Computed values

| Compound | Case | Theory | Remark | Length of the new In-O bond in the product [Å] |
|---|---|---|---|---|
| (101) face of α-cristobalite (SiO2) bearing 4.9 single silanols (≡Si–OH) per square nanometre | reaction O-H* + InEt3 → O-InEt2* + C2H6 (first ligand exchange), 1.63 nm² supercell | r²SCAN+rVV10 | - | 2.13 |
| hydroxylated bixbyite In2O3(111), with 3.4 bridging OH per nm² | reaction OH* + AcOH → OAc* + H2O (surface group's replacement), 1.78 nm² cell | r²SCAN+rVV10 | the product isn't quite the equation's | 2.21 |